Task: estimate the r²SCAN+rVV10 result for CsSe4S5 (space group P1).
Answer: net magnetization 0.00 μ_B/atom

Task: estimate the r2SCAN result for AlCoMgO4 (space group P4_122).
Answer: net magnetization 0.00 μ_B/atom

Q: What does r2SCAN give for AsBiSc3 (space group P4/nmm) (remark: the magnetic order is undecided)?
A: The net magnetization is 0.10 μ_B/atom.

Q: What does r2SCAN give for Al7Re8Si9 (space group P4mm)?
A: The net magnetization is 0.00 μ_B/atom.

Q: What does r²SCAN+rVV10 give for Bi4O7 (space group P-1)?
A: The net magnetization is 0.00 μ_B/atom.

Q: What does r2SCAN give for Cu6LiO8 (space group Fm-3m) (remark: the magnetic order is undecided)?
A: The net magnetization is 0.20 μ_B/atom.

Q: What does HSE06 give for CaF5H6MgN3Zn2 (space group P1)?
A: The net magnetization is 0.00 μ_B/atom.

Q: What does r2SCAN give for Al16Gd8La8O47 (space group Pm) (remark: the magnetic order is undecided)?
A: The net magnetization is 0.71 μ_B/atom.

Task: estimate the r2SCAN result for AlPt6Sn5 (space group P-62m).
Answer: net magnetization 0.00 μ_B/atom

Task: estimate the r2SCAN result for Dy6Ni16Si7 (space group Pmm2) (remark: 4f moments left out).
Answer: net magnetization 0.00 μ_B/atom

Q: What does HSE06 give for BeGaN3Si (space group Pna2_1)?
A: The net magnetization is 0.00 μ_B/atom.

Task: estimate the r²SCAN+rVV10 result for Se2Te (space group P-3m1).
Answer: net magnetization 0.00 μ_B/atom

Task: estimate the r²SCAN+rVV10 result for CaMg2Te3 (space group Pnnm).
Answer: net magnetization 0.00 μ_B/atom

Q: What does r2SCAN give for Br4Li2Sr (space group P4_122)?
A: The net magnetization is 0.00 μ_B/atom.

Task: estimate the r2SCAN result for BaCuLaS5Th (space group Fmmm).
Answer: net magnetization 0.00 μ_B/atom

Task: estimate the PBEsol result for In2KLa4N3 (space group R-3m).
Answer: net magnetization 0.00 μ_B/atom

Q: What does r²SCAN+rVV10 give for HgMgO2 (space group R-3m)?
A: The net magnetization is 0.00 μ_B/atom.

Q: What does r2SCAN give for Ca2BN2H (space group P4/nmm)?
A: The net magnetization is 0.00 μ_B/atom.

Q: What does r2SCAN give for As3Hf6Rh7Te4 (space group R3)?
A: The net magnetization is 0.00 μ_B/atom.

Q: What does r²SCAN+rVV10 give for CaIn2S4 (space group Pnma)?
A: The net magnetization is 0.00 μ_B/atom.

Q: What does r²SCAN+D4 give for CdH6N2O6P2 (space group P2_1)?
A: The net magnetization is 0.00 μ_B/atom.

Q: What does HSE06 give for Mg7O40RhSn15Tl (space group Pm)?
A: The net magnetization is 0.00 μ_B/atom.

Task: estimate the r²SCAN+rVV10 result for CaSiTe3 (space group R-3).
Answer: net magnetization 0.00 μ_B/atom

Q: What does r²SCAN+rVV10 give for In4Si6Te2TiZr3 (space group Amm2)?
A: The net magnetization is 0.00 μ_B/atom.